At the r²SCAN ΔSCF on r²SCAN+rVV10 geometries level, a Mo atom (in C5MoO5; bonded to 5 C and O, and to 3 Ni of the surface) of reacted Mo(CO)6 (split into C5MoO5 (on Ni) and CO (on Ni)) on clean (111) surface of nickel (coverage 1.20 per nm²) (remark: its lab check passed, but had no case like this; its calibration, in a metal, may not carry over; other products may be lower; less sure for a transition metal in a compound) shows a binding energy of the Mo 3d5/2 photoemission line (zero at the Fermi level, calibrated using one measured line) of 227.70 eV.

According to r²SCAN ΔSCF, a Mo atom (bonded to 1 H at 1.84 Å and 10 Mo at 2.63 to 3.17 Å; bonded to the added H; 2.0 Å into the electrode from the electrode's outer plane) at interstitial H (3.3 Å into the electrode from the electrode's outer plane) in a stack of Mo(110)/monoclinic HfO2(010)/Mo(110) with an excess of 5.6 O atoms nm⁻² (remark: atoms' shifts narrowly missed their lab check; one small model of the interface) has a Mo 3d5/2 CEBE (zero at EF, scale calibrated to one measured line) of 228.10 eV and an EB(Mo 3d) − mean EB(Mo 3d, defect-free electrode interior) of -0.03 eV.

According to r²SCAN ΔSCF on r²SCAN+rVV10 geometries, a surface Mo atom (bonded to H and 10 Mo, and to C of the adsorbate; level with the adsorbate-free surface's top heavy atom; one of 2 alike) beside reacted SiMe3F (split into C2H6FSi (on Mo) and CH3 (on Mo)) on clean (110) surface of molybdenum (coverage 0.89 per nm²) (remark: its lab check passed, but had no case like this; other products may be lower) has a binding energy of the Mo 3d5/2 photoemission line (zero at the Fermi level, calibrated using one measured line) of 227.75 eV, a molybdenum 3d5/2 core-electron binding energy shift (ΔCEBE) from the same level in the substrate of -0.15 eV, a ΔBE_initial(Mo 3d5/2) vs. substrate peak of -0.03 eV and a final-state contribution to the Mo 3d5/2 core-level shift relative to the substrate peak of -0.12 eV.

At the r²SCAN ΔSCF on r²SCAN+rVV10 geometries level, a Mo atom (bonded to O and 4 Cl) of intact adsorbed MoOCl4 on Si(100)-(2×1) with two H atoms per dimer, one at each end (coverage 0.85 per nm²) (remark: its lab check passed, but had no case like this; partly dissociated, with a bond stretched by over 18%; its calibration, in a metal, may not carry over; at best metastable, as a reacted form is lower; a bond of the surface opens; less sure, as electrons probably drifted into a level that the hole pulls down; about the mean of a spin-split line; functionals disagree widely; less sure for a transition metal in a compound) shows a binding energy Eb of the molybdenum 3d5/2 level with respect to the vacuum level of the surface without adsorbates (calibrated to one measured line) of 235.16 eV.

At the r²SCAN ΔSCF on r²SCAN+rVV10 geometries level, a Mo atom (in Cl4Mo; bonded to 4 Cl, and to O and 2 Ir of the surface) of reacted MoCl5 (split into Cl4Mo (on Ir and O) and Cl (on Ir)) on Ir(111) with a quarter monolayer of O adsorbed at fcc hollows in a (2×2) pattern (coverage 0.98 per nm²) (remark: its lab check passed, but had no case like this; its calibration, in a metal, may not carry over; other products may be lower; less sure for a transition metal in a compound) shows a binding energy of the Mo 3d5/2 photoemission line (zero at the Fermi level, calibrated using one measured line) of 229.42 eV.

According to PBEsol ΔSCF on r²SCAN+rVV10 geometries, a Mo atom (in Cl2MoO; bonded to O and 2 Cl, and to 4 Cu of the surface) of the adsorbed product of the step MoO2Cl2 → MoOCl2* + O* on clean (111) surface of copper (coverage 1.14 per nm²) (remark: its lab check passed, but had no case like this; not fully relaxed in its magnetic state; its calibration, in a metal, may not carry over; the product may have lower forms; less sure for a transition metal in a compound) has a binding energy of the Mo 3d5/2 photoemission line (zero at the Fermi level, calibrated using one measured line) of 228.85 eV.